Calculated properties

[HSE06 (partly with r2SCAN force constants) + T-matrix and Boltzmann transport] diamond-cubic Ge, hydrogen interstitial (H_i), q = -1, without phonon-carrier scattering (remark: the same calculation in r2SCAN missed its lab check on dopants that give free carriers; from a small supercell, whose images affect the defect strongly): phononic thermal conductivity at 300 K with 1 × 10¹⁷ defects per cubic centimeter = 66.5 W m-1 K-1, lattice thermal conductivity κ_L (300 K, 1e18 defects/cm³) = 66.1 W m-1 K-1, κ_ph (T = 300 K, n_def = 1 × 10¹⁹ cm⁻³) = 62.7 W m-1 K-1, lattice thermal conductivity at 300 K for a defect concentration of 1 × 10²⁰ cm⁻³ = 47.7 W m-1 K-1, phonon thermal conductivity at 300 K and a defect density of 1 × 10²¹ cm⁻³ = 23.5 W m-1 K-1